Computed values

Mo5Al (Cmmm) / PBEsol / density of states N(E) averaged over approximately E_F ± 0.2 eV: 0.940 states/eV per atom / isotropic shear modulus μ (Hill approximation): 84.68 GPa / Young's modulus (Voigt–Reuss–Hill average): 227.7 GPa / Hill-averaged Poisson ratio: 0.344 / polycrystalline longitudinal sound velocity: 6.210 km/s / shear sound speed (polycrystalline): 3.025 km/s
Pd5FeV2 (I4/mmm, #139) / WC / density of states N(E) averaged over approximately E_F ± 0.2 eV: 1.051 states/eV per atom / electron spin polarization in an energy window around E_F: -18.44 % / largest local magnetic moment (spin contribution): 3.205 μ_B
PdPtZr2Si2 (P-6m2, #187) / HISS+SOC / density of states N(E) averaged over approximately E_F ± 0.2 eV: 0.553 states/eV per atom
MoFe3Si2 (P4/mmm), +0.8% uniaxial strain along [001] / r2SCAN / density of states N(E) averaged over approximately E_F ± 0.2 eV: 0.465 states/eV per atom / ΔE vs. the undeformed cell: 0.828 meV atom⁻¹ / σ (uniaxial, tension positive): 2.750 GPa
GaNb2 (I4/mmm, #139) / HSE06 / density of states N(E) averaged over approximately E_F ± 0.2 eV: 0.703 states/eV per atom / Fermi-surface average of v_F: 3.261 10⁵ m/s
AgNiMg2 (P4/mmm, #123) / HSE12s / density of states N(E) averaged over approximately E_F ± 0.2 eV: 0.352 states/eV per atom / Fermi-surface average of v_F: 8.234 10⁵ m/s
fluorite-type PtSn2 (Fm-3m), -1.2% biaxial strain in the (110) plane / HSE06 / density of states N(E) averaged over approximately E_F ± 0.2 eV: 0.270 states/eV per atom / Fermi-surface average of v_F: 10.38 10⁵ m/s / ΔE vs. the undeformed cell: 2.720 meV atom⁻¹ / average in-plane stress (tensile positive): -1.651 GPa
RuRh2 (Immm, #71), in the unit cell of Rh2Ni / r2SCAN / density of states N(E) averaged over approximately E_F ± 0.2 eV: 0.841 states/eV per atom / Fermi-surface average of v_F: 5.421 10⁵ m/s
Sc3Sb2 (R-3m) / r2SCAN-L / density of states N(E) averaged over approximately E_F ± 0.2 eV: 1.008 states/eV per atom
CuSr2O2F2 (I4/mmm, #139) / PBEsol / density of states N(E) averaged over approximately E_F ± 0.2 eV: 0.103 states/eV per atom
Ti2Nb2CN3 (P2/m, #10) / revTPSS / density of states N(E) averaged over approximately E_F ± 0.2 eV: 0.459 states/eV per atom
L12 Ni3Mn (Pm-3m, #221), -1% [001] uniaxial strain / PBEsol / density of states N(E) averaged over approximately E_F ± 0.2 eV: 1.140 states/eV per atom / Fermi-surface average of v_F: 2.381 10⁵ m/s / electron spin polarization in an energy window around E_F: 14.41 % / largest local magnetic moment (spin contribution): 3.041 μ_B / ΔE vs. the undeformed cell: 0.594 meV atom⁻¹ / σ (uniaxial, tension positive): -1.719 GPa [observed: unstrained Ni3Mn (Pm-3m): ordered moment 3.2 μB (for Mn, ordered alloy)]
Al2ZnCuBa2 (P-6m2, #187) / PBEsol / density of states N(E) averaged over approximately E_F ± 0.2 eV: 1.003 states/eV per atom / ħω_p (directional average): 4.146 eV / unscreened plasma energy in the basal plane: 4.705 eV / ρ_0λ averaged over transport directions: 13.48 10⁻¹⁶ Ω m² / resistivity–mean free path product in the basal plane: 11.62 10⁻¹⁶ Ω m²
RhIrSrB2 (I-4m2, #119) / PBEsol / density of states N(E) averaged over approximately E_F ± 0.2 eV: 0.146 states/eV per atom / isotropic shear modulus μ (Hill approximation): 71.73 GPa / Young's modulus (Voigt–Reuss–Hill average): 174.7 GPa / elastic tensor component C11: 293.6 GPa / elastic tensor component C12: 106.8 GPa / elastic tensor component C13: 28.33 GPa
VTiSi (P4/nmm, #129) / LDA / density of states N(E) averaged over approximately E_F ± 0.2 eV: 0.504 states/eV per atom
Zn5Cu (R32, #155) / HISS / density of states N(E) averaged over approximately E_F ± 0.2 eV: 0.140 states/eV per atom / isotropic shear modulus μ (Hill approximation): 53.54 GPa / Young's modulus (Voigt–Reuss–Hill average): 135.4 GPa / elastic tensor component C11: 153.3 GPa / elastic tensor component C12: 61.86 GPa / elastic tensor component C13: 63.91 GPa
La2Pd2Sn (Immm) / r2SCAN / density of states N(E) averaged over approximately E_F ± 0.2 eV: 0.336 states/eV per atom / ħω_p (directional average): 2.390 eV / ρ_0λ averaged over transport directions: 39.55 10⁻¹⁶ Ω m²
IrAgCu6 (P4/mmm) / r2SCAN+SOC / density of states N(E) averaged over approximately E_F ± 0.2 eV: 0.498 states/eV per atom
Zn2Au3 (I4/mmm, #139) / mBEEF / density of states N(E) averaged over approximately E_F ± 0.2 eV: 0.242 states/eV per atom
SrRuP (P4/nmm) / AM05 / density of states N(E) averaged over approximately E_F ± 0.2 eV: 0.557 states/eV per atom
PbSn3Si2 (Imm2, #44), +3.6% isotropic strain within the (100) plane / r2SCAN / density of states N(E) averaged over approximately E_F ± 0.2 eV: 0.142 states/eV per atom / ΔE vs. the undeformed cell: 22.95 meV atom⁻¹ / average in-plane stress (tensile positive): 2.960 GPa
Sn2Ba (Imma, #74) / LDA / density of states N(E) averaged over approximately E_F ± 0.2 eV: 0.468 states/eV per atom
ReB2-type RuB2 (P63/mmc) / HSE06 / density of states N(E) averaged over approximately E_F ± 0.2 eV: 0.199 states/eV per atom
SnAu2Cu3 (C2/m, #12) / r2SCAN / density of states N(E) averaged over approximately E_F ± 0.2 eV: 0.283 states/eV per atom
Sn4CdO5 (I-4m2, #119) / LDA / density of states N(E) averaged over approximately E_F ± 0.2 eV: 0.234 states/eV per atom
GePb3C3Sn (Pmm2, #25) / rVV10 / density of states N(E) averaged over approximately E_F ± 0.2 eV: 0.248 states/eV per atom / isotropic shear modulus μ (Hill approximation): 25.90 GPa / Young's modulus (Voigt–Reuss–Hill average): 68.31 GPa / Hill-averaged Poisson ratio: 0.319
CoCN2 (P6_3/mmc, #194), -3% biaxial (0001) strain at constant perpendicular cell length / r2SCAN / density of states N(E) averaged over approximately E_F ± 0.2 eV: 0.308 states/eV per atom / ΔE vs. the undeformed cell: 17.06 meV atom⁻¹ / average in-plane stress (tensile positive): -11.03 GPa
MoPt2-type Pt2W / AM05 / density of states N(E) averaged over approximately E_F ± 0.2 eV: 0.545 states/eV per atom / Fermi-surface average of v_F: 5.727 10⁵ m/s
Cu2Mg2La (I4/mmm, #139) / MS1 (remark: doubtful: the cell isn't fully relaxed) / density of states N(E) averaged over approximately E_F ± 0.2 eV: 0.640 states/eV per atom
Ba2SrRuSe6 (I4/m) / PBEsol+SOC / density of states N(E) averaged over approximately E_F ± 0.2 eV: 0.630 states/eV per atom / largest local magnetic moment (spin contribution): 0.459 μ_B / magnitude of the largest atomic orbital magnetic moment: 0.125 μ_B
RuCo2Si2 (I4/mmm, #139) / r2SCAN+rVV10 / density of states N(E) averaged over approximately E_F ± 0.2 eV: 1.141 states/eV per atom
Al5Ni4Cu (P4/mmm, #123) / PBEsol / density of states N(E) averaged over approximately E_F ± 0.2 eV: 0.381 states/eV per atom / isotropic shear modulus μ (Hill approximation): 73.94 GPa / Young's modulus (Voigt–Reuss–Hill average): 192.9 GPa / elastic tensor component C11: 203.9 GPa / elastic tensor component C12: 146.7 GPa / elastic tensor component C13: 140.8 GPa